- Tl3Ce3US8 (space group R-3m, no. 166): r²SCAN+rVV10 site moments (Ce) 0.98 μB, site moments (U) 1.90 μB
- MnNi2Cu (space group I4/mmm): DFT-r2SCAN site moments (Mn) 3.56 μB, site moments (Ni) 0.50 μB, site moments (Cu) 0.04 μB
- Rb<sub>2</sub>KVH<sub>6</sub> (space group Fm-3m, #225): DFT-r2SCAN site moments (V) 1.32 μB
- Na<sub>2</sub>Sc<sub>2</sub>PaSe<sub>6</sub> (space group C2/m, #12): r²SCAN+rVV10 site moments (Pa) 0.94 μB
- K2CmF6 (space group Immm): DFT-r2SCAN site moments (Cm) 5.59 μB
- Ba2Pt3RuO12 (space group R-3m): DFT-r2SCAN site moments (Ru) 0.97 μB
- NiRh6Pd (space group C2/m): DFT-r2SCAN site moments (Ni) 1.00 μB, site moments (Pd) 0.21 μB
- Ca<sub>2</sub>BN<sub>2</sub> (space group I4/mmm, #139): DFT-r2SCAN site moments (Ca) 0.05 μB, site moments (N) 0.04 μB
- Hf<sub>2</sub>CrNi<sub>9</sub> (space group P4/mmm, #123): DFT-r2SCAN site moments (Cr) 2.63 μB
- Rb<sub>6</sub>NpO<sub>6</sub> (space group R-3, #148): DFT-r2SCAN site moments (Np) 1.06 μB, site moments (O) -0.05 μB
- Mn2Ni3As (space group R-3m): DFT-r2SCAN site moments (Mn) 3.98 μB, site moments (Ni) 0.50 μB
- CuAu<sub>2</sub>F<sub>12</sub> (space group C2/c, #15): DFT-r2SCAN site moments (Cu) 0.79 μB
- ScCo<sub>12</sub>B<sub>6</sub> (space group R-3m, #166): DFT-r2SCAN site moments (Sc) -0.19 μB, site moments (B) -0.06 μB
- Rb<sub>2</sub>LiPuBr<sub>5</sub> (space group Cmc2<sub>1</sub>, #36): r²SCAN+U site moments (Pu) 5.56 μB
- TlCoPaS<sub>3</sub> (space group Cmcm, #63): DFT-r2SCAN site moments (Co) 1.71 μB, site moments (Pa) -0.55 μB
- BaVSe3 (space group P21/m): r²SCAN+rVV10 site moments (V) 1.08 μB
- Y<sub>6</sub>WBi<sub>2</sub> (space group P-62m, #189): r²SCAN+rVV10 site moments (W) -0.44 μB
- CeScSb (space group I4/mmm, #139): r²SCAN+rVV10 site moments (Ce) 1.39 μB, site moments (Sc) 0.64 μB, site moments (Sb) -0.06 μB
- CeMn4S8 (space group R-3m): DFT-r2SCAN site moments (Ce) 0.58 μB
- BaEu<sub>6</sub>H<sub>2</sub>Si<sub>3</sub>B<sub>6</sub>O<sub>26</sub> (space group P6mm, #183): DFT-r2SCAN site moments (Eu) 5.96 μB
- BaMoF<sub>7</sub> (space group P2<sub>1</sub>/c, #14): r²SCAN+U site moments (Mo) 0.52 μB
- Y<sub>2</sub>CuGe<sub>4</sub>O<sub>12</sub> (space group P-1, #2): DFT-r2SCAN site moments (Cu) 0.71 μB
- AmCmZr<sub>2</sub>O<sub>7</sub> (space group Imma, #74): DFT-r2SCAN site moments (Am) -5.40 μB, site moments (Cm) 6.38 μB
- Hf<sub>2</sub>Fe<sub>3</sub>Co (space group R-3m, #166): DFT-r2SCAN site moments (Hf) -0.47 μB, site moments (Fe) 2.51 μB, site moments (Co) 1.67 μB
- YNp<sub>2</sub>O<sub>6</sub> (space group P-3m1, #164): DFT-r2SCAN site moments (Np) 2.19 μB
- CoCr<sub>2</sub>SeS<sub>3</sub> (space group Imm2, #44): DFT-r2SCAN site moments (Se) -0.12 μB
- CrNi<sub>3</sub>Rh<sub>4</sub> (space group Pmma, #51): DFT-r2SCAN site moments (Cr) -2.66 μB
- Gd<sub>2</sub>Cu<sub>2</sub>Cd (space group P4/mbm, #127): DFT-r2SCAN site moments (Gd) 7.18 μB
- Cu2MnSbS4 (space group I-42m): DFT-r2SCAN site moments (Cu) -0.04 μB, site moments (Mn) 4.00 μB, site moments (S) -0.07 μB
- Hf<sub>6</sub>InBi (space group Pm-3, #200): DFT-r2SCAN site moments (Hf) 0.07 μB
- Ag6ReCl12 (space group R-3): r²SCAN+rVV10 site moments (Ag) -0.09 μB, site moments (Re) 1.36 μB
- Tl<sub>2</sub>NiPu<sub>3</sub>O<sub>12</sub> (space group C2/m, #12): DFT-r2SCAN site moments (Ni) 1.51 μB